compound	symmetry	system	functional	remark	result
lithium vanadium diphosphate (LiVP$_{2}$O$_{7}$)	P2$_{1}$	(011) face	r²SCAN+rVV10	may be polar	γ$_{surf}$ 0.90 J m-2
K$_{2}$HfO$_{3}$	P6$_{3}$/mcm	-	r2SCAN	-	formation energy from the elements -2.72 eV atom⁻¹
chalcopyrite magnesium germanium diphosphide	-	bands: hse06, direction: fastest, kelvin: 300, field: 100, length: 50, screening: 0.0169, height: 0.09	ensemble Monte Carlo (on r²SCAN's valleys corrected by HSE06, with an input set by hand)	with an input chosen by hand	electron mobility parallel to the electric field (Monte Carlo) 240 cm²/Vs
Mg$_{5}$Rh$_{2}$	P6$_{3}$/mmc	-	PBEsol	-	magnetic moment 0.00 μB per atom